Simulation summary

## AcRuH3 (actinium ruthenium hydride) (space group Pm-3m, #221)
DFT (r2SCAN) results
density: 9.43 g/cm³
energy above competing phases: 129 meV/atom
cohesive energy: 3.78 eV/atom
states at Fermi level: 0.31 per eV per atom

## Sn2Sb2Po5 (space group P-3m1, #164)
optB86b-vdW results
density: 8.17 g/cm³
energy above competing phases: 19 meV/atom
states at Fermi level: 0.01 per eV per atom

## PbIn2Te4 (lead indium telluride) (space group R-3m, #166)
r²SCAN+rVV10 results
density: 6.98 g/cm³
energy above competing phases: 55 meV/atom
cohesive energy: 3.02 eV/atom
states at Fermi level: 0.08 per eV per atom

## AgPb2Br5 (silver lead bromide) (space group C2/c, #15)
r²SCAN+rVV10 results
density: 6.62 g/cm³
energy above competing phases: 0 meV/atom
cohesive energy: 3.00 eV/atom

## WI4F2 (space group C2/m)
r²SCAN+rVV10 results
density: 5.77 g/cm³
cohesive energy: 3.28 eV/atom

## CeIr2Al (space group R-3m)
DFT (r2SCAN) results
density: 13.00 g/cm³
cohesive energy: 6.41 eV/atom
states at Fermi level: 0.755 per eV per atom

## RbLuZnF6 (rubidium lutetium zinc fluoride) (space group F-43m, #216)
DFT (r2SCAN) results
density: 5.03 g/cm³
energy above competing phases: 73 meV/atom
cohesive energy: 4.77 eV/atom

## Tl2(OH)Cl (space group P2_1/m, #11)
vdW-DF-cx results
density: 7.35 g/cm³

## CsTi2As2H (space group P4/mmm, #123)
DFT (PBEsol) results
density: 4.98 g/cm³
states at Fermi level: 0.53 per eV per atom

## Zr2VO5(PO4) (space group C2/m, #12)
DFT (r2SCAN) results
density: 3.72 g/cm³
energy above competing phases: 23 meV/atom
cohesive energy: 6.53 eV/atom

## intermetallic CsGaPb2 (space group P4/mmm, #123)
r²SCAN+rVV10 results
density: 5.96 g/cm³
energy above competing phases: 112 meV/atom
cohesive energy: 2.65 eV/atom

## intermetallic SrLaAuPb (space group F-43m, #216)
r²SCAN+rVV10 results
density: 8.79 g/cm³
cohesive energy: 4.03 eV/atom
states at Fermi level: 0.068 per eV per atom

## ScSeCl (space group Pmmn, #59)
rev-vdW-DF2 results
density: 3.58 g/cm³
energy above competing phases: 14 meV/atom

## Sr6CdH12Br2 (space group P-3)
DFT (r2SCAN) results
density: 4.05 g/cm³
cohesive energy: 2.84 eV/atom

## Li2NbAgB4 (lithium niobium silver boride) (space group P-6m2, #187)
r²SCAN+rVV10 results
density: 4.96 g/cm³
energy above competing phases: -8 meV/atom
cohesive energy: 5.26 eV/atom
states at Fermi level: 0.16 per eV per atom

## Cu5Al4Si (copper aluminum silicide) (space group C2/m, #12)
DFT (r2SCAN) results
density: 5.36 g/cm³
energy above competing phases: 92 meV/atom
cohesive energy: 3.97 eV/atom
states at Fermi level: 0.21 per eV per atom

## Sr3Pb5TeBr14 (space group Imm2)
DFT (r2SCAN) results
density: 5.76 g/cm³
energy above competing phases: 35 meV/atom
cohesive energy: 3.27 eV/atom

## SbAsOS2 (space group P2_1/c, #14)
DFT (r2SCAN) results
density: 4.33 g/cm³
energy above competing phases: 42 meV/atom
cohesive energy: 3.40 eV/atom

## RbB2F7 (space group C2, #5)
r²SCAN+rVV10 results
density: 2.65 g/cm³
cohesive energy: 5.12 eV/atom

## Ti6BePb2 (space group P-62m)
DFT (r2SCAN) results
density: 7.24 g/cm³
cohesive energy: 4.31 eV/atom
states at Fermi level: 0.596 per eV per atom

## NaBiSe2 (sodium bismuth selenide) (space group I4_1/amd, #141)
r²SCAN+rVV10 results
density: 6.25 g/cm³
energy above competing phases: 33 meV/atom
cohesive energy: 3.10 eV/atom
measured: NaBiSe2 (NaCl type, disordered cations, Fm-3m): density = 6.4 g/cm³ (powder, pycnometer)

## Pd3SnH (space group Pm-3m)
DFT (r2SCAN) results
density: 10.92 g/cm³
energy above competing phases: 28 meV/atom
cohesive energy: 3.95 eV/atom
states at Fermi level: 0.56 per eV per atom

## LuInS2 (lutetium indium sulfide) (space group R-3m, #166)
DFT (r2SCAN) results
density: 5.98 g/cm³
energy above competing phases: 52 meV/atom
cohesive energy: 4.74 eV/atom

## Li2CaC6P (space group P3m1, #156)
r²SCAN+rVV10 results
density: 2.15 g/cm³
energy above competing phases: 34 meV/atom
cohesive energy: 5.87 eV/atom
states at Fermi level: 0.16 per eV per atom